PBEsol gives WIr2Co (space group Cmcm) an enthalpy of formation of -0.29 eV per atom.
optB88-vdW gives Cd2Hg2Te3S (space group P1) (remark: doubtful: it includes the strain energy of another functional's geometry) an enthalpy of formation of -0.33 eV per atom.